Computed values

CrPSe4 (P-1, #2)
functional: HSE06
calculated largest energy gap near the Fermi level: 1.383 eV
calculated HOMO-LUMO energy gap ΔE_HL: 1.383 eV
largest atomic spin magnetic moment: 3.175 μB

Ni7PdFe4 (001) (P-1, #2), 12.3-Å-thick slab
functional: r2SCAN
electron work function: 5.00 eV

In3Al3PAs5 (P1, #1)
functional: PET-OMAD-S+D3(BJ) (machine-learned potential)
v_L (polycrystal): 4.740 km s⁻¹
transverse acoustic velocity v_T in polycrystalline form: 2.518 km s⁻¹
θ_D from the mean sound velocity: 289.7 K

InSb4Te7 (P-3m1), neutral B interstitial, 36-atom cell
functional: HSE06+D3(BJ)
N(E) within ~0.4 eV of E_F: 0.163 states/eV per atom

CoFeBaP2 (I-4m2, #119), neutral missing Fe atom (VFe), 25-site supercell
functional: r2SCAN
N(E) within ~0.4 eV of E_F: 0.501 states/eV per atom

Ni4ZrHf2Si4 (C2/m, #12), neutral missing Si atom (VSi) (6-fold site), 33-site supercell
functional: r2SCAN+rVV10
remark: doubtful: a label or description may not fit the structure that was computed
N(E) within ~0.4 eV of E_F: 0.414 states/eV per atom

La2Zn2In3 (P21/m), Au substituting for Zn, 1 in 8
functional: PBEsol
N(E) within ~0.4 eV of E_F: 0.562 states/eV per atom

RuUB4 (Cmmm, #65), neutral missing B atom (VB) (site 3 of 3), vs. pure elements, 24 atoms/cell
functional: r2SCAN
formation energy E_f: 1.44 eV

TaW3S2Se6 (Pmm2), neutral W-on-S antisite, 24-atom cell, from the pure elements
functional: MACE-MPA-0 (machine-learned potential)
remark: doubtful: it includes the strain energy of another functional's geometry
formation energy E_f: 4.93 eV

AuAgCs2Cl5F (Fmm2, #42)
functional: PBEsol
remark: doubtful: two programs disagree under PBEsol
calculated energy band gap: 0.51 eV

FeAc2N3 (Immm, #71), Ru atom occupying a Fe lattice site (RuFe), site fraction 1/6
functional: r2SCAN+rVV10
M_tot per cell: 2 μB
largest atomic spin magnetic moment: 2.467 μB

CaYO2Cl (C2/m)
functional: TM
calculated energy band gap: 3.99 eV